compound; case; method; remark; result
SiO₂ on biaxially strained Si₀.₇₅Ge₀.₂₅(001) (in-plane lattice constant of Si); Si dangling bond (backed by two Si and one Ge, a model of the Pb1 centre) near the interface, 1.0 Å into the Si0.75Ge0.25 from interface 1, total charge 0, reaction: Si-H + H2O → Si-OH + H2; RPBE; "one path at one site in one model; the products have a lower arrangement; not checked against measurements"; "reverse barrier 1.32 eV; reaction energy (final less initial state) 0.65 eV"
a Si dangling bond (backed by two Si and one O) near the interface of HfO2/SiO2 on Si(001); 0.5 Å into the Si from interface 4, the lower (001) face of Si against SiO2, total charge -1, reaction: Si-H + H in a bond of the channel → bare Si + H2; HSE06 hybrid DFT; "one path at one site in one model; the bonds that change differ from those named; the products have a lower arrangement; this method missed its lab check"; "reverse barrier 0.69 eV; reaction energy (final less initial state) 0.83 eV"
fluorinated β-Ga2O3(010), with 11.6 F per nm²; "ligand transfer F* + AlCl(CH3)2 → Cl* + AlF(CH3)2, which hands Cl to a top Ga atom (originally bonded to 3 F and 2 O; already with 2 Cl in place of as many F), 1.37 nm² cell"; HSE06-D3(BJ)//r2SCAN+rVV10; "r2SCAN+rVV10 missed its lab check on barriers; a higher saddle may lie on the way; other bonds change too; the surface is metastable, as it has a lower form"; reverse barrier (from the adsorbed products) 0.36 eV
stepped silicon (001)-(2×1) surface, rebonded SB edge structure, all other surface sites capped by H; reaction GeH4(g) → GeH3* + H* (dissociative adsorption) at two neighbouring rebonded atoms at a step's foot (bare Si and bare Si), surface supercell of 4.73 nm²; rev-vdW-DF2//r2SCAN+rVV10; "r2SCAN+rVV10 missed its lab check on barriers; other bonds change too; the product isn't quite the equation's"; reverse barrier 1.10 eV
missing O atom near the interface of amorphous HfO₂ with amorphous SiO₂; 0.3 Å into the amorphous HfO2 from interface 1, total charge 0, reaction: the O vacancy + H2 → 2 H on its cations; r2SCAN+rVV10; "one path at one site in one model; the H2 is bound to the site; not checked against measurements"; reverse barrier 1.37 eV
amorphous SiO2 with 1.4 free OH per nm²; ligand transfer O* + Hhfac → O-H* + hfac*, which hands hfac to a top Si atom (originally bonded to 4 O), 1.45 nm² cell; RPBE//r2SCAN+rVV10; "not checked against measurements; a higher saddle may lie on the way; one patch of a glass that a learned potential made; other bonds change too; the barrier may be largely the molecule's release from another site; the site is in a strained three-membered ring; the surface is metastable, as it has a lower form"; reverse barrier 1.16 eV
β-Si₃N₄(0001) with 6.0 × 10^14 cm⁻² NH₂ and 6.0 × 10^14 cm⁻² NH; etch step (*N)2(*NH)Si(NH2) + HBr(g) → (*N)2(*NH)SiBr + NH3(g) (HBr replacing NH2), cell area 1.50 nm²; HSE06-D3(BJ)//r2SCAN+rVV10; "r2SCAN+rVV10 missed its lab check on barriers; a higher saddle may lie on the way; the saddle covers only a later part of the step; the saddle covers only part of the step"; reverse barrier (from the adsorbed products) 1.51 eV
otherwise H-covered Si(110); "reaction SiH3* + H* → SiH2* + H2(g) (elimination from an adsorbed fragment; the group's H leaves with the other site's H) at two bonded surface atoms (Ge-SiH3 and Ge-H), 1.25 nm² cell"; HSE06-D3(BJ)//r2SCAN+rVV10; "not checked against measurements; may be too high, as the path was followed without spin; the path's product lies well above the lowest"; reverse barrier (from the adsorbed products) 0.29 eV
Si dangling bond backed by two O and one Si near the SiO₂/Si(110) interface; 1.4 Å into the amorphous SiO2 from interface 1, total charge 0, reaction: Si-H + HF → Si-F + H2; r2SCAN+rVV10; "one path at one site in one model; the products have a lower arrangement; not checked against measurements"; "reverse barrier 2.06 eV; reaction energy (final less initial state) -0.61 eV"
a regular O atom near the interface of amorphous SiO2 on amorphous InGaZnO4; 4.3 Å into the amorphous InGaZnO4 from interface 2, total charge +1, reaction: O-H → H on another O, sought towards the channel's middle; HSE06 hybrid DFT; "one path at one site in one model; the products have a lower arrangement; not checked against measurements"; "reverse barrier 0.50 eV; reaction energy (final less initial state) -0.12 eV"
α-AlF₃(011̄2) with one extra AlF₃ formula unit; "ligand transfer F* + BCl3 → Cl* + BFCl2, which hands Cl to the added Al atom (originally bonded to 5 F; already with 2 Cl in place of as many F), cell area 1.92 nm²"; ωB97M-V//r2SCAN+rVV10; "r2SCAN+rVV10 missed its lab check on barriers; a higher saddle may lie on the way; other bonds change too; the barrier may be largely the molecule's release from another site"; reverse barrier (from the adsorbed products) 0.47 eV
GaN(0001), with three Cl for every four top Ga atoms; etch step *GaCl2 + *N + HF(g) + H2O(g) → *GaCl2-F + *N-H + H2O(g) (HF splitting its H-F bond over GaCl2 and N, with H2O as the proton's relay), cell area 1.05 nm²; ωB97M-V//r2SCAN+rVV10; "not checked against measurements; a higher saddle may lie on the way; other bonds change too; the polar slab has an unscreened field; the product isn't quite the equation's; the saddle covers only a later part of the step; the saddle covers only part of the step"; reverse barrier (from the adsorbed products) 1.43 eV
a-Si₂N₂O (1.7 NH₂ nm⁻², 3.4 OH nm⁻², 3.4 NH nm⁻²); etch step (*NH)2(*O)Si(OH) + HCl(g) → (*NH)(*O)SiCl(OH) + *NH2 (HCl breaking the Si-N back bond), Si center, neighbors before reaction O (1.62 Å), O (1.66 Å), N (1.70 Å) and N (1.73 Å), scission of the 1.73 Å bond, 1.18 nm² cell; HSE06-D3(BJ)//r2SCAN+rVV10; "r2SCAN+rVV10 missed its lab check on barriers; a higher saddle may lie on the way; its edge-sharing tetrahedra may be unusually reactive; one patch of a glass that a learned potential made; one site of one small amorphous model; the saddle covers only a later part of the step; the saddle covers only part of the step; the surface is metastable, as it has a lower form"; reverse barrier 0.63 eV
H-covered AlN(0001)-2×2 with N adatoms; "reaction SiH4(g) + H* → SiH3* + H2(g) (exchange with a surface group; the molecule's H atom bonds to the surface group's H atom, and the rest of the molecule stays on the surface) at a surface N adatom, 1.00 nm² cell"; RPBE//r2SCAN+rVV10; "not checked against measurements; the product isn't quite the equation's"; reverse barrier (from the adsorbed products) 0.38 eV
O vacancy near the interface of amorphous Al₂O₃ on cubic bixbyite In₂O₃(001); 7.3 Å into the bixbyite In2O3 from interface 1, total charge 0, reaction: the O vacancy + H2 → 2 H on its cations; RPBE; "one path at one site in one model; an end point may not be fully relaxed; may include a change elsewhere in the stack; not checked against measurements"; reverse barrier 1.14 eV
clean (0001) surface of rhenium; etch step CCl4(g) → CCl3 (on 2 Re) + Cl (on 3 Re), where the CCl3 is held only through its Cl, with no bond from its C to the surface (CCl4 breaking its C-Cl bond), cell area 1.05 nm²; RPBE//r2SCAN+rVV10; "not checked against measurements; a far lower form of the product probably exists"; reverse barrier 0.88 eV
clean Si(001)-2×1; "reaction Si2H6(g) → Si2H5* + H* (dissociative adsorption; Si2H5 goes to the Ga atom and H to the Si atom) at the two atoms of one dimer (bare Si and bare Ga), 2.36 nm² cell"; HSE06-D3(BJ)//r2SCAN+rVV10; "r2SCAN+rVV10 missed its lab check on barriers; its electronic state is in doubt; one fragment hasn't reached its own site; other bonds change too"; reverse barrier 0.63 eV
a Ga dangling bond (backed by three N) near the interface of SiO2 on the polar faces of GaN; 0.7 Å into the GaN from interface 1, the Ga face, (0001), of GaN against SiO2, total charge 0, reaction: Ga-H + H′2 → Ga-H′ + HH′; HISS; "one path at one site in one model; an end point may not be fully relaxed; more than one step, with one saddle converged; the path dips below its end; not checked against measurements"; reverse barrier 1.15 eV
fluorinated (1̄11) surface of monoclinic HfO₂ with 18.3 F atoms per nm²; etch step *HfF5 + *O + HF(g) + HF(g) → *HfF5-F + *O-H + HF(g) (HF splitting its H-F bond over HfF5 and O, with a second HF as the proton's relay), cell area 1.31 nm²; RPBE//r2SCAN+rVV10; "not checked against measurements; other bonds change too; the barrier may be largely the molecule's release from another site; the product isn't quite the equation's; the surface is metastable, as it has a lower form"; reverse barrier (from an intermediate) 0.17 eV
a Ge dangling bond (backed by two O and one Ge) near the interface of GeO2 on Ge(001) (model 2); 1.1 Å into the amorphous GeO2 from interface 1, total charge 0, reaction: Ge• + HF → Ge-F + H; HISS; "one path at one site in one model; a route with other bond changes is lower; an end point may not be fully relaxed; more than one step, with one saddle converged; not checked against measurements"; reverse barrier 0.95 eV
near-interface Ge dangling bond with two Si and one Ge back-bonds at SiO₂ on strain-relaxed Si₀.₂₅Ge₀.₇₅(001); 0.9 Å into the Si0.25Ge0.75 from interface 1, total charge +1, reaction: Ge-H + H on an anion → bare Ge + H2; HISS; "one path at one site in one model; the same calculation in HSE06 missed its lab check"; reverse barrier 0.50 eV
missing O atom near the interface of amorphous Al₂O₃ with amorphous InGa₃Zn₂O₈; 5.1 Å into the amorphous Al2O3 from interface 2, total charge +1, reaction: H in the O vacancy → the vacancy + H on a nearby anion; HISS; "one path at one site in one model; the products have a lower arrangement; not checked against measurements"; "reverse barrier 0.29 eV; reaction energy (final less initial state) 1.79 eV"
N3≡Ga• dangling bond near the SiO₂/Al₀.₂₅Ga₀.₇₅N polar-face interfaces; 0.6 Å into the Al0.25Ga0.75N from interface 1, the metal face, (0001), of Al0.25Ga0.75N against SiO2, total charge 0, reaction: Ga• + HF → Ga-F + H; r2SCAN+rVV10; "one path at one site in one model; the released atom ends up bonded, not free; an end point may not be fully relaxed; a doubtful saddle; no saddle lies above both ends; more than one step, with one saddle converged; the path dips below its end; not checked against measurements"; reverse barrier 1.07 eV
Ir(111) with 3.9×10¹⁴ F/cm² on its terrace; etch step *IrF + *F → IrF2(g) (the Ir is an adatom, and takes F from the terrace), cell area 1.02 nm²; RPBE//r2SCAN+rVV10; "not checked against measurements; a higher saddle may lie on the way; a structure isn't fully relaxed; the product is barely a minimum"; reverse barrier (from the adsorbed products) -0.02 eV